Simulation summary

HSE06 hybrid DFT predicts that a BeZnSe2(010) slab [Pmc2_1, #26] (6.6 Å slab) has an EA of 2.77 eV.

HSE06 hybrid DFT gives the (100) surface of Zn3SSe2 [I-4m2] (7.8 Å film) an EA of 3.39 eV.